Simulation summary

V3MoSi2Ge2 in Pmm2, in the Ti3MoSi2Ge2 lattice
functional: HSE
near-Fermi-level density of states (DOS, window half-width ≈ 0.2 eV): 0.507 states/eV per atom

Sr2ZnAl3 in Cm
functional: mBEEF
near-Fermi-level density of states (DOS, window half-width ≈ 0.2 eV): 0.378 states/eV per atom

Hf3S2Se3Te in P3m1
functional: DFT-LDA
near-Fermi-level density of states (DOS, window half-width ≈ 0.2 eV): 0.180 states/eV per atom

ZrSnSe4 in P2/m
functional: LDA (VWN)
near-Fermi-level density of states (DOS, window half-width ≈ 0.2 eV): 0.282 states/eV per atom

Zr3NbN2 in Amm2
functional: r²SCAN
near-Fermi-level density of states (DOS, window half-width ≈ 0.2 eV): 0.393 states/eV per atom
unscreened plasma energy averaged over polarisation directions: 3.807 eV
mean ρ0 × λ over crystal directions: 16.89 10⁻¹⁶ Ω m²

inverse Heusler Fe2CoSi in F-43m
functional: GGA-PBEsol
near-Fermi-level density of states (DOS, window half-width ≈ 0.2 eV): 0.412 states/eV per atom
average band velocity magnitude at EF: 4.070 10⁵ m/s
spin polarization P close to the Fermi level: 47.20 %
maximum atom-resolved spin moment: 2.622 μB

BaLaZr2O6 in P4/mmm, in the BaLaTi2O6 lattice
functional: GGA-PBEsol
near-Fermi-level density of states (DOS, window half-width ≈ 0.2 eV): 0.287 states/eV per atom

Au2Pd2SnSb in I4mm
functional: LAK
near-Fermi-level density of states (DOS, window half-width ≈ 0.2 eV): 0.432 states/eV per atom

Co3AgC in Pm-3m
functional: TASK
near-Fermi-level density of states (DOS, window half-width ≈ 0.2 eV): 0.510 states/eV per atom
spin polarization P close to the Fermi level: -55.52 %
maximum atom-resolved spin moment: 1.626 μB

Cu3Zn5 in Cmmm
functional: r2SCAN+SOC
near-Fermi-level density of states (DOS, window half-width ≈ 0.2 eV): 0.226 states/eV per atom

HfTaIn4 in P4/mmm, -1% (001) biaxial strain
functional: r²SCAN
near-Fermi-level density of states (DOS, window half-width ≈ 0.2 eV): 0.401 states/eV per atom
strain energy per atom: 2.549 meV atom⁻¹
average in-plane stress (tensile positive): -1.970 GPa

MnFe2Co3 in P4/mmm, -1.2% (110) biaxial strain
functional: r2SCAN+rVV10
near-Fermi-level density of states (DOS, window half-width ≈ 0.2 eV): 0.174 states/eV per atom
spin polarization P close to the Fermi level: 67.27 %
maximum atom-resolved spin moment: 3.329 μB
strain energy per atom: 4.810 meV atom⁻¹
average in-plane stress (tensile positive): -5.817 GPa

B20 MnSi in P2_13, +1.5% (001) biaxial strain
functional: optB86b-vdW
near-Fermi-level density of states (DOS, window half-width ≈ 0.2 eV): 0.702 states/eV per atom
spin polarization P close to the Fermi level: -47.52 %
maximum atom-resolved spin moment: 1.047 μB
experimental value: unstrained MnSi (B20, P213): ordered moment = 0.4 μB (for Mn, approximate, low-temperature helical phase)

ZnLa3O in Pm-3m
functional: HSE
remark: doubtful
near-Fermi-level density of states (DOS, window half-width ≈ 0.2 eV): 0.554 states/eV per atom

ordered Ba0.75Sr0.25 in Cmmm
functional: GGA-PBEsol
near-Fermi-level density of states (DOS, window half-width ≈ 0.2 eV): 1.242 states/eV per atom
unscreened plasma energy averaged over polarisation directions: 2.494 eV
mean ρ0 × λ over crystal directions: 28.24 10⁻¹⁶ Ω m²

Y2Ga in I4/mcm
functional: GGA-PBEsol
near-Fermi-level density of states (DOS, window half-width ≈ 0.2 eV): 1.452 states/eV per atom
Hill shear modulus: 16.62 GPa
VRH-averaged elastic modulus E: 45.57 GPa
C11: 70.68 GPa
C12: 64.55 GPa
C13: 43.79 GPa